DFT results

Cr3TeSe8 (P-3m1); rev-vdW-DF2 (remark: doubtful: the cell and its end members may not have kept one structure); enthalpy of mixing ΔH_mix from the P-3m1 end members TeSe₂ and CrSe₂ 29.84 meV per atom
CrTeSe4 (P2/m); r²SCAN+rVV10 (remark: doubtful: it includes the strain energy of another functional's geometry); enthalpy of mixing ΔH_mix from the P-3m1 end members TeSe₂ and CrSe₂ -9.200 meV per atom